First-principles data

Calculations on CdAg2GeSe3Te in #8 (+1.6% biaxial strain in the (010) plane) with DFT (LDA) yield a volume of 27 A^3/atom.